| compound | system | method | remark | k_stretch(Te–Ge) for the 4 nearest Ge atoms [eV/Å²] |
|---|---|---|---|---|
| germanium | substitutional Te (TeGe), neutral charge state | DFT-HSE06 | from a small supercell, whose images affect the defect strongly; the force constants are rough | 3.9 |